Computed values

* m-HfO2, Sr at the Hf position adjacent to H in an interstitial position, overall spin moment 1 μB when the defect charge is +2, 0 μB when it is +1, metastable arrangement when it is +1: DD-r2SCAN (remark: such values missed their lab check) vertical emission energy for radiative electron capture at charge state +2 4.29 eV